Calculated properties

Crystal	Case	Theory	Remark	Result
the reaction HCl* → Cl* + H* on Si-terminated NbSi2(10-12) precovered with 13.7 F per nm²	1.53 nm² cell	r2SCAN+rVV10//rev-vdW-DF2	the same calculation in rev-vdW-DF2 missed its lab check on clean surfaces' barriers; the surface itself rearranges; the layer rearranges into a higher form than its reference, and a lower one may exist; may include a further rebuilding of the surface; the clean surface was searched harder than the layer; the clean surface's value is doubtful	energy of the transition state less that on the clean surface, both relative to the gas 0.27 eV
(101)-oriented α-cristobalite SiO2 with a single-silanol surface concentration of 4.9 × 10¹⁴ cm⁻²	N atom (in a molecule with no bond to the surface; bonded to 2 C and Ta; one of 5 alike) of intact adsorbed Ta(NMe2)5, coverage = 0.61/nm2	r2SCAN+rVV10	at best metastable, as a reacted form is lower	bond length N-C 1.45 Å; bond length N-Ta 2.03 Å; height above the adsorbate-free surface's top heavy atom 5.4 Å
regular Si-Si bond with added H and F near the interface of nitrided SiO2 on Si(001)	depth in Si = 1.2 Å, relative to interface 1	HSE06	one site in one model	net spin moment (charge state 0) 0.00 μB
Ge in place of one Co atom in the top plane of the Co/Si-terminated CoSi2(110) surface	-	rev-vdW-DF2	this method missed its lab check on pure metals	substitution energy (Ge taken from solid Ge, Co returned to ferromagnetic solid Co) 0.46 eV; segregation energy (from the like site 3.8 Å deep, negative if this site is favored) -2.01 eV